Calculated properties

An O atom (bonded to 2 In, 1 Ga and 1 Zn; 3.56 Å from the defect) at interstitial H (charge -1; as a hydroxyl; nearest metals In at 2.6 Å, Zn at 2.6 Å, Ga at 2.7 Å, In at 2.7 Å and In at 2.7 Å) in amorphous form of InGaZnO$_4$ was studied in HSE06 on r2SCAN geometries (remark: such values missed their lab check; a learned potential made the glass; metals trap two of the electrons, and in HSE06 such forms are almost never as stable as charge +1), where its NQCC C_Q for ¹⁷O equals 1.81 MHz.

the gas-phase reaction Sn(OMe)4 + H2O → Sn(OH)(OMe)3 + MeOH was studied in r2SCAN-D4//PBE0-D3(BJ) (remark: not checked against measurements; the saddle lies below the separated products; the reactants first form a complex; the barrier from the reactants' complex may be much higher), where its apparent enthalpy barrier of the single step at 298 K, relative to infinitely separated reactants equals -31.2 kJ mol⁻¹.

Within rev-vdW-DF2 with HSE06 band edges, a substitutional sulfur impurity at the oxygen site in tetragonal germanium oxide (atoms exchanged with reservoirs of the pure elements) (remark: not checked against measurements) is found to have a ΔH$_f$ (E$_F$ = E$_{VBM}$ + E$_g$/2) of 5.78 eV and an energetically most favorable charge state, Fermi level halfway between VBM and CBM of 0.00 e.

interstitial F at the Σ7 (321)[-111] symmetric tilt grain boundary in CsCl-type RuAl (solute coverage of 3.0 nm⁻²) was studied in r2SCAN, where its d$_{min}$(F-Al) equals 1.91 Å, its d$_{min}$(F-Ru) equals 2.26 Å, its net Bader charge of the F solute atom equals -0.95 e and its increase in normal expansion over the pure, solute-free grain boundary equals 0.30 Å.

Within r2SCAN+rVV10, a surface Si atom (bonded to 3 Si, and to N of the adsorbate; 1.7 Å below the adsorbate-free surface's top heavy atom) beside reacted Zr(NMe2)4 (split into C6H18ClN3Zr (with Cl from the slab, with no bond to the surface) and C2H6N (on Si)) on Si(100)-(2×1), with one Cl on each dimer atom (coverage 0.85 per nm²) (remark: other products may be lower) is found to have a min. Si-Si bond distance of 2.39 Å, a longest Si–Si bond of 2.45 Å and a Si–N(ads) bond length of 1.82 Å.

Within r2SCAN-D4/SMD//B3LYP-D4, the aqueous cleavage of the Si-N bond of Si(NH2)3-NH2 (a cluster model of silicon nitride) by H2PO4⁻ (3 further explicit waters, etchant at 1 mol/L, a second alternative to the lowest path found, associative path) (remark: this method missed its lab check; ωB97M-V's Si-N barriers are far below those from measured etch rates) is found to have an activation free energy at 25 °C (largest rise from the reactants or any earlier minimum) of 30.4 kJ mol⁻¹.

anatase TiO2 with 2 Y for Ti and 1 O vacancy in 16 formula units (lowest arrangement found, stress-free, space group Pm, the ideal anatase cell's axes a ≤ b) was studied in LDA (remark: the same calculation in PBEsol on the r2SCAN+rVV10 structure missed its lab check; the anatase cell is probably only metastable), where its ε$_∞$ along a equals 6.24, its high-frequency dielectric constant along b equals 5.93 and its optical-frequency dielectric constant for E ∥ c equals 5.64.

Within RPBE on r2SCAN+rVV10 geometries, a polar o-phase (Pca21) ZrO$_2$ (111) layer between two grounded Ni (111) contacts (single-domain slab with 6 cation planes, fcc nickel strained to fit it, atomically abrupt interfaces, polarization measured from the cubic fluorite structure) (remark: the same calculation in r2SCAN+rVV10 missed its lab check; includes any change in the interface's bonding) is found to have a change in electron Schottky barrier height on polarization reversal (P away from minus toward the electrode) of -0.07 eV.

Within scalar-relativistic r2SCAN, the cadmium–tantalum neutral-atom pair in isolation (unrestricted formalism, lowest electronic state obtained) (remark: spin-contaminated, so the true ground state's may differ) is found to have a net number of unpaired spins at a separation of 0.4 Å of 1.

the aqueous cleavage of the Si-N bond of SiCl(OH)2-NHSiH3 (a cluster model of nitride with leftover Cl) by HF with H3O⁺ (3 more waters included explicitly, 1 mol dm⁻³ etchant with its components already associated, proceeds associatively) was studied in ωB97M-V/C-PCM//B3LYP-D4 (remark: this method missed its lab check; ωB97M-V's Si-N barriers are far below those from measured etch rates), where its activation free energy at 25 °C (largest rise from the reactants or any earlier minimum) equals 38.1 kJ mol⁻¹ and its log10 of the per-bond transition state theory rate in s⁻¹ at 25 °C with 1 M preformed etchant complex equals 6.1.

silver (111) surface, bare before adsorption, with 6.9 × 10¹⁴ Cl atoms/cm² adsorbed (0.86 nm² slab cell) was studied in r2SCAN+rVV10 (remark: from a provisional projection), where its mean ICOHP per Cl–Ag bond, added Cl with 2 Ag neighbours equals -1.28 eV and its average Cl–Ag ICOBI of added Cl atoms coordinated to 2 Ag equals 0.21.

Within B2GP-PLYP-D3(BJ)//ωB97X-D3(BJ), the gas-phase dissociation SnClBr2 → SnClBr + Br (remark: not checked against measurements) is found to have a dissociation energy at 0 K of 1.34 eV.